the reaction CH3C(CH2)CH3* → CH3C(CH2)CH2* + H* on Ru(10-11) was studied in RPBE//rev-vdW-DF2 (remark: not checked against measurements), where its energy change of the surface reaction, each species adsorbed on its own equals -0.38 eV.
the surface reaction BI_ads + H_ads → HI_ads + B_ads on Mo(110) was studied in optB88-vdW//rev-vdW-DF2 (remark: not checked against measurements), where its energy change of the surface reaction, each species adsorbed on its own equals 1.47 eV.